First-principles data

compound; space group; case; method; lowest barrier to long-range interstitial Cu migration with the HSE06 hybrid functional [eV]
cubic NaBaHfTaO6; F-43m, no. 216; ion: Cu, by: interstitial, directions: 1; HSE06 (on a learned potential's structures, which DFT didn't relax again where its forces were small, with any size correction from that potential's own relaxations, and in HSE06's lattice); 2.73